Calculated properties

orthorhombic Nb-Mo-Rh compound Nb6MoRh (Cmmm) | PET-MAD-S 1.6 (machine-learned potential) | B0 152 GPa
hexagonal barium cadmium germanide (BaCdGe) (P63/mmc), using the BaAuGe cell parameters | DFT-r2SCAN | average DOS within approximately ±0.2 eV of the Fermi level 0.257 states/eV per atom | intraband plasma frequency ωp (isotropic average) 2.338 eV | unscreened plasma energy in the basal plane 2.688 eV | c-axis unscreened plasma energy 1.400 eV | ρ0λ averaged over transport directions 48.03 10⁻¹⁶ Ω m² | (ρλ)_ab 38.58 10⁻¹⁶ Ω m²